DFT results

CH$_2$CO* → CH$_2$C* + O* on Mo(321)
functional: rev-vdW-DF2
d$_{TS}$(C-O), breaking bond: 1.70 angstrom
imaginary frequency of the transition state (magnitude, rigid slab): 464 cm^-1
net Bader charge of the adsorbate at the transition state: -1.67 e
zero-point energy correction to the forward activation energy: -0.05 eV

gaseous Ta(OH)⁺, quartet, cation of: hydroxotantalum
functional: PBE0-D3(BJ)//ωB97X-D3(BJ)
remark: the doublet is spin-contaminated, so the true gap may differ much; a ground state's spin is unsure
ΔE$_{el}$(quartet → doublet): 0.36 eV

zinc-blende InP [F$\bar{4}$3m, cubic], Si$_{\mathrm{P}}$ center, in its lowest form at each charge
functional: HSE06
change in charged-state formation energy at E$_F$ = VBM, q = -1, hydrostatic ΔV/V = -1.5%: 30 meV
change in charged-state formation energy at E$_F$ = VBM, q = -1, hydrostatic ΔV/V = +1.5%: -31 meV
change in defect formation energy at -2% biaxial strain in the (001) plane, most favorable orientation, charge state -1, Fermi level at the VBM: -37 meV
change in defect formation energy at +2% biaxial strain in the (001) plane, most favorable orientation, charge state -1, Fermi level at the VBM: -166 meV
ΔE$_{form}$ (-1% strain, uniaxial stress ∥ [110], q = -1, E$_F$ at VBM, most stable orientation): -42 meV
ΔE$_{form}$ (+1% strain, uniaxial stress ∥ [110], q = -1, E$_F$ at VBM, most stable orientation): -42 meV

initially clean NiAl(110) after adsorption of 17.3 O atoms per nm², removal of one surface atom as NiO(g), 0.92 nm² cell
functional: rev-vdW-DF2//r2SCAN+rVV10
remark: not checked against measurements; a rebuilt layer, which a real surface needn't reach; an upper bound; r2SCAN+rVV10's magnetism here may be an artefact
lowest removal energy found among the sites, with any ligands supplied by the surface: 7.04 eV

isolated system of one neutral aluminum atom and one neutral iron atom, lowest electronic state found, spin-unrestricted
functional: scalar-relativistic r2SCAN
⟨S**2⟩ at r = 0.45 Å: 0.76
⟨S**2⟩ at r = 0.5 Å: 0.76
⟨S**2⟩ at r = 0.6 Å: 0.76
⟨S**2⟩ at r = 0.7 Å: 0.76
⟨S**2⟩ at r = 0.8 Å: 0.77
⟨S**2⟩ at r = 0.9 Å: 0.76

Ga-doped tetragonal (P42/nmc) ZrO$_2$ with Ga on 12.5% of cation sites and compensating vacancies on 3.12% of O sites, clamped to the polar phase's (111) plane at +2% biaxial strain, in its own lowest orientation, one quasi-random Zr28Ga4O62 cell
functional: r2SCAN
remark: not checked against measurements; the tetragonal cell is distorted, and is tetragonal only on average
calculated bandgap energy (counting any defect levels): 4.3 eV

α-cristobalite SiO$_2$(101) with 4.9 Q3 silanols (single Si-OH) per nm², reaction O-AlMe(OiPr)* + H → O-AlMe(OCMe2)* + H2 (hydrogen abstraction by a radical; following O-H* + AlMe2(OiPr) → O-AlMe(OiPr)* + CH4; the grafted Al is bonded to one O and one OH of the surface), 1.63 nm² cell
functional: r2SCAN+rVV10
d(H–H) at the TS (bond formed): 1.17 angstrom
TS bond length of the C–H bond that is cleaved: 1.20 angstrom
minimum possible magnitude of the imaginary frequency at the saddle point: 427 cm^-1

bare Cu(111), ordered monolayer of the sulfonic acid C10H5F17O3S (R-SO3H → RSO3* + ½ H2, R = 1H,1H,2H,2H-perfluorodecyl), 2.6 molecules per nm², 1 per cell
functional: rev-vdW-DF2
remark: this kind of calculation missed its lab check
ML thickness (top atom of uncoated substrate to top atom of film, leaving out H): 12.9 angstrom

gas-phase reaction Hf(CH2SiMe3)(NMe2)3 → Hf(NMe2)3 + CH2SiMe3
functional: PBE0-D3(BJ)
reactant Hf-C distance to the leaving group: 2.238 angstrom
overall Wiberg-Mayer bond order between the leaving ligand and the rest of the complex: 0.75
compliance-based force constant of the bond that breaks: 171 N/m
total Bader charge of the departing ligand in the reactant complex: -0.62 e
electronic dissociation energy to frozen fragments: 396 kJ/mol

cubic Al$_3$Sc [Pm$\bar{3}$m, cubic], free-standing (111) slab, 4.95 nm thick,, 21 atomic layers, 300 K, current along [10-1], by projection on atomic spheres
functional: r2SCAN
ballistic conductance projected onto layer 1 from the top (Al + Sc), normalized to the total: 5.4 %
ballistic conductance projected onto layer 2 from the top (Al + Sc), normalized to the total: 4.9 %
ballistic conductance projected onto layer 3 from the top (Al + Sc), normalized to the total: 3.8 %
ballistic conductance projected onto layer 4 from the top (Al + Sc), normalized to the total: 4.0 %
ballistic conductance projected onto layer 5 from the top (Al + Sc), normalized to the total: 4.5 %
ballistic conductance projected onto layer 6 from the top (Al + Sc), normalized to the total: 4.6 %

interstitial O in amorphous In-Ga-Zn-O with an In:Ga:Zn atomic ratio of 3:2:1, charge -1, with O bonded to Ga at 1.93 Å, Ga at 1.99 Å, In at 2.14 Å
functional: r2SCAN
remark: a learned potential made the glass; a lower form of another sort isn't counted
Bader charge on that O atom: -1.26 e

(2×1) reconstruction of clean Si(001), band of the antisymmetric Si-H stretch of SiH3 bonded to Si (2 modes per cell) at the reacting site after the step SiH4(g) → SiH3* + H* (at the two atoms of one dimer (bare Si and bare Si)), 2.4 nm² cell
functional: rev-vdW-DF2
remark: the product may have lower forms
intensity-weighted centroid of the harmonic frequencies: 2139 cm^-1

one Cl atom replacing one O atom in amorphous In-Zn oxide (In:Zn atomic ratio 1:3), at an O site originally bonded to In at 2.08 Å, In at 2.11 Å, Zn at 2.15 Å, In at 2.35 Å, Fermi level at the conduction band minimum, against ½Cl2 and ½O2
functional: HISS
remark: a learned potential made the glass; not checked against measurements; one site in one model; in a larger cell the conduction band may take its electrons
charged-state formation energy (q = -1): 4.55 eV

SiO2 on Si(001) (model 3), Si atom (bonded to 4 Si at 2.36 to 2.43 Å; 0.5 Å into the Si from the interface) in a stack
functional: HSE06 ΔSCF
remark: atoms' shifts narrowly missed their lab check; one small model of the interface; the frozen core made Si's shifts 12% too large in test molecules
silicon 2p binding energy minus its average over the interior of the Si layer: 0.11 eV

CHCO* → CHC* + O* on Ru(10$\bar{1}$5)
functional: harmonic transition-state theory on rev-vdW-DF2
remark: this method missed its lab check on barriers
log10 of the rate constant of the forward reaction in s⁻¹ at 200 °C: 6.3
log10 of the rate constant of the forward reaction in s⁻¹ at 300 °C: 7.4
log10 of the rate constant of the forward reaction in s⁻¹ at 400 °C: 8.3
300 °C reverse rate constant per site at unit coverages, log10(k/s⁻¹): -3.8

diamond:B (Fd-3m host, 1.56% B occupancy of the C sites, 2.8×10²¹ dopants per cm³), periodic array of neutral dopants, at the undoped r2SCAN lattice, no spin-orbit coupling
functional: LAK on r2SCAN geometries
remark: not checked against measurements
E$_V$ − E$_F$: 0.506 eV
conduction band edge energy measured from the Fermi level: 5.122 eV

post-reactive complex in the gas-phase abstraction reaction of H atoms with IrF$_6$ to give IrF$_5$ and HF, triplet
functional: ωB97X-D3(BJ)
Ir–F separation for the bond that undergoes scission in the reaction: 2.14 angstrom
Ir–F Mayer BO (bond cleaved in the reaction): 0.32
r_H–F (bond formed during the reaction): 0.96 angstrom
H–F Mayer BO (bond made in the reaction): 0.87

adsorption structure of B$_2$H$_6$ on bare, non-hydroxylated m-HfO$_2$($\bar{1}$11), coverage 0.76 per nm², intact
functional: rev-vdW-DF2//r2SCAN+rVV10
remark: not checked against measurements; at best metastable, as a reacted form is lower in r2SCAN+rVV10
binding energy to the surface (negative if bound): -0.52 eV

the gas-phase ligand exchange Rh(CH2CHCH2)(CO)2 + AlCl3 → RhCl(CO)2 + Al(CH2CHCH2)Cl2
functional: ωB97M-V//ωB97X-D3(BJ)
Eckart κ(T) for the highest transition state at T = 100 °C: 1
Eckart κ(T) for the highest transition state at T = 200 °C: 1
Eckart κ(T) for the highest transition state at T = 300 °C: 1
Eckart κ(T) for the highest transition state at T = 400 °C: 1

gas-phase reaction Hf(NMe2)(OMe)3 → Hf(OMe)3 + NMe2
functional: ωB97M-V//PBE0-D3(BJ)
remark: not checked against measurements
bond dissociation enthalpy (BDE) at 298 K: 372.9 kJ/mol
ΔG$_r$ at 298 K and 1 bar: 313 kJ/mol
ΔG$_r$ at 500 K and 1 bar: 271 kJ/mol
ΔG$_r$ at 700 K and 1 bar: 228 kJ/mol

sphalerite-type GaN with In occupying 4.17% of the cation sublattice, stress-free, one quasi-random Ga46In2N48 cell
functional: HSE06 on r2SCAN+rVV10 geometries
remark: this method missed its lab check
calculated bandgap energy (counting any defect levels): 2.9 eV

SiCl3N(CH3)2 adsorbed on Si-terminated hexagonal MoSi2(10-11)
functional: rev-vdW-DF2
length of the C–N bond in the adsorbed state: 1.47 angstrom
length of the N–Si bond in the adsorbed state: 1.71 angstrom
max. Si-Cl bond length (adsorbate): 2.06 angstrom

free-standing monolayer 1T-PtS2
functional: r2SCAN+rVV10
remark: such values missed their lab check
VBM relative to the vacuum level: -6.68 eV

isolated system of one neutral helium atom and one neutral scandium atom, lowest electronic state found, relative to the separate atoms
functional: scalar-relativistic r2SCAN
remark: not checked against measurements
interaction energy ΔE$_{int}$ at 0.25 Å: 699.7 eV
interaction energy ΔE$_{int}$ at 0.3 Å: 479.2 eV
interaction energy ΔE$_{int}$ at 0.35 Å: 335.7 eV
interaction energy ΔE$_{int}$ at 0.4 Å: 240.2 eV
interaction energy ΔE$_{int}$ at 0.45 Å: 175.7 eV
interaction energy ΔE$_{int}$ at 0.5 Å: 131.5 eV

isolated system of one neutral silicon atom and one neutral strontium atom, lowest electronic state found, head-on collision, by centre-of-mass energy
functional: scalar-relativistic Hartree-Fock
remark: not checked against measurements
classical turning point at 1 eV: 2.284 angstrom
classical turning point at 3 eV: 2.093 angstrom
classical turning point at 10 eV: 1.693 angstrom
classical turning point at 30 eV: 1.363 angstrom
classical turning point at 100 eV: 1.047 angstrom
classical turning point at 300 eV: 0.753 angstrom

intermediate in the aqueous cleavage of the Si-N bond of Si(OH)3-NH2 (a cluster model of silicon nitride) by OH⁻, no further explicit waters, etchant at 1 mol/L, associative path; at this point: adduct
functional: ωB97M-V/SMD//B3LYP-D4
Wiberg bond index of the Si–N bond to the leaving group: 0.31
IAO-derived charge of the silicon center: 1.80 e
IAO charge on the leaving N: -0.77 e

wurtzite Al0.67Sc0.33N with Ga on 50% of the cation sites, stress-free, one quasi-random Ga24Sc16Al8N48 cell, lowest unconstrained path found for polarization reversal in 48 formula units
functional: HSE06 on r2SCAN+rVV10 geometries
remark: not checked against measurements
energy barrier for polarization reversal: 73.7 meV per formula unit

In-Ga-O in the amorphous phase (In:Ga at. ratio 3:1), O atom (neighbours In at 2.10 Å (which has 6 O), In at 2.13 Å (5 O), In at 2.20 Å (6 O), In at 2.48 Å (6 O); 2.49 Å from the defect) at interstitial H (charge -1; as H on metal; nearest metals In at 1.8 Å, In at 2.0 Å, Ga at 2.8 Å, In at 3.0 Å and Ga at 3.7 Å)
functional: r2SCAN ΔSCF
remark: not checked against measurements; a learned potential made the glass; usually not the lowest form at this charge; without the cell's charged background, about 0.2 eV higher per unit of positive charge
O 1s XPS binding energy shift vs. the mean over O atoms in the defect-free film: -0.65 eV

amorphous form of InGaZnO$_4$, O atom (bonded to 1 In, 1 Ga and 1 Zn; to 1 In, 1 Ga and 2 Zn without the defect; 2.98 Å from the defect) at an O vacancy (charge +2; the missing O was bonded to 1 In and 3 Zn; nearest metals Zn at 2.2 Å, In at 2.2 Å, Zn at 2.4 Å, Zn at 2.5 Å and Zn at 3.3 Å)
functional: r2SCAN
remark: not checked against measurements; a learned potential made the glass; without the cell's charged background, about 0.2 eV higher per unit of positive charge; with the core hole its sign may differ
initial-state ΔBE(O 1s) vs. the O mean in the defect-free film: 0.00 eV
initial-state ΔBE(O 1s) vs. the same atom without the defect: 0.18 eV

amorphous Si3N4 with 4.3 NH2 and 4.3 NH per nm², surface N atom (bonded to 2 H and Si, and to Cl of the adsorbate; 0.9 Å below the adsorbate-free surface's top heavy atom) beside intact adsorbed Cl2, coverage 0.86 per nm²
functional: HSE06 ΔSCF on r2SCAN+rVV10 geometries
remark: its lab check passed, but had no case like this; one small patch, and a learned potential made the glass; the surface is metastable, as it has a lower form
N 1s binding energy (referenced to the vacuum level of the adsorbate-free surface, calibrated to one measured line): 403.27 eV
N 1s binding energy shift relative to the substrate peak: 2.20 eV

C on O's site in a stack of monoclinic ZrO$_2$(010) between TiN(001) electrodes with 5.5 more O per nm², 0.8 Å from the electrode's outer plane at interface 1, at a site bonded to 1 Ti + 2 Zr, 9.2×10¹³ per cm²
functional: r2SCAN
remark: one site in one model; the defect moves or rebonds away from this site; includes another atom's leaving its site
number of electrons transferred from the defect to the electrode (Bader): 0.79
shortest interatomic distance from the C atom to a bonded neighbor, N: 1.34 angstrom
QTAIM atomic charge of C: -0.36 e

reaction Ta((CH3)3CN)(N(CH3)2)3(g) + 2 SiCl4(g) + 1/2 H2(g) → TaSi2(s) + CH3C(CH2)CH3(g) + 2 CH3NCH2(g) + 2 HCN(g) + 8 HCl(g)
functional: RPBE//rev-vdW-DF2
remark: this method missed its lab check, putting depositions too far uphill
ΔE$_{rxn}$ (electronic): 10.94 eV
free energy change of the reaction at 200 °C, 1 bar of each gas: 3.09 eV
free energy change of the reaction at 300 °C, 1 bar of each gas: 1.68 eV
free energy change of the reaction at 400 °C, 1 bar of each gas: 0.27 eV